compound	case	functional	remark	result
gaseous GaMe(iPr-amd)	name: (N,N'-diisopropylacetamidinato)(methyl)gallium	ωB97M-V//ωB97X-D3(BJ)	not checked against measurements	adiabatic electron affinity 0.90 eV
gaseous AlMe2(PH3)	name: dimethyl(phosphine)aluminium	ωB97M-V//ωB97X-D3(BJ)	not checked against measurements	adiabatic electron affinity (the anion is in loosely held pieces) 0.72 eV; anion vertical detachment energy (the anion is in loosely held pieces) 1.29 eV
gaseous CuCp(NCMe)	name: (acetonitrile)(cyclopentadienyl)copper	B2GP-PLYP-D3(BJ)//ωB97X-D3(BJ)	not checked against measurements; the ion may have a lower form	adiabatic electron affinity (the anion is rearranged) 0.05 eV
gaseous Mn(C2H4)(CO)2	name: dicarbonyl(ethylene)manganese	ωB97M-V//ωB97X-D3(BJ)	not checked against measurements; spin-contaminated	adiabatic electron affinity 1.13 eV
gaseous W(OMe)	name: methoxotungsten	PBE0-D3(BJ)//ωB97X-D3(BJ)	not checked against measurements; a ground state's spin is unsure; this method's vertical and adiabatic electronic energies are in an impossible order, so at least one is poor	adiabatic electron affinity 0.83 eV
gaseous TiF4(NCMe)	name: (acetonitrile)tetrafluorotitanium	PBE0-D3(BJ)//ωB97X-D3(BJ)	not checked against measurements; the ion may have a lower form	adiabatic electron affinity (the anion is in loosely held pieces) 1.59 eV
gaseous V(NtBu)Br2	name: dibromo(tert-butylimido)vanadium	ωB97M-V//ωB97X-D3(BJ)	not checked against measurements	adiabatic electron affinity 2.54 eV
gaseous Zr(OMe)4(SMe2)	name: (dimethyl sulfide)tetramethoxozirconium	r2SCAN-D4//ωB97X-D3(BJ)	not checked against measurements; more diffuse functions might bind the anion more; the ion is at best metastable	adiabatic electron affinity -0.37 eV; anion vertical detachment energy 0.34 eV